DFT results

formula	symmetry	system	theory	remark	result
orthorhombic W₂GeSi₃	Amm2	+2% [100] uniaxial strain, lateral dimensions fixed	DFT-PBE	-	average nearest-neighbor distance 2.627 angstrom; minimum first-shell distance around W 2.629 angstrom; longest W–X distance (X = first-shell neighbor) 2.723 angstrom
cubic cesium palladium gold fluoride Cs₂PdAuF₆	Fm3̄m	-	PBE+rVV10L+U	-	computed VBM–CBM gap 0.00 eV
tetragonal MnFeNi intermetallic	I4mm	[001] axis strained uniaxially by +2.25%	DFT-PBE	not the ground state	average volume per atom 11.2 Å³ per atom
AlB2-type TaB₂	-	-	PET-MAD-S 1.6 (machine-learned potential)	-	lowest ω_opt(Γ) (< 0 if imaginary) 417.7 cm^-1